Task: estimate the RPBE-D3//r²SCAN+rVV10 result for adsorbed N2O on bare amorphous InGaZnO4 (coverage 0.86 per nm², intact) (remark: not checked against measurements; one small patch, and a learned potential made the glass).
Answer: adsorption energy (negative if bound) -0.43 eV

Task: estimate the r²SCAN+rVV10//rev-vdW-DF2 result for Cl-precovered Mo(110) (5.3 Cl per nm²) with adsorbed MoCl4 (1.12 nm² cell) (remark: the same calculation in rev-vdW-DF2 missed its lab check on clean surfaces; the layer rearranges into a higher form than its reference, and a lower one may exist; it may split as it lands).
Answer: adsorption energy E_ads (negative = bound) -4.49 eV

Task: estimate the ωB97M-V//r²SCAN+rVV10 result for Si(100)-(2×1) with one F on each dimer atom and adsorbed PH3 (coverage 0.85 per nm², intact) (remark: not checked against measurements).
Answer: adsorption energy (negative if bound) -0.37 eV

Q: What does rev-vdW-DF2//r²SCAN+rVV10 give for HfCl4 adsorbed on α-cristobalite SiO2(101) with 2.4 OSiMe3 and 2.4 OH per nm² (coverage 0.61 per nm², intact) (remark: not checked against measurements; distant slab atoms move, so it may depend on the cell's size; one of several forms of this termination)?
A: The adsorption energy (negative if bound) is -0.75 eV.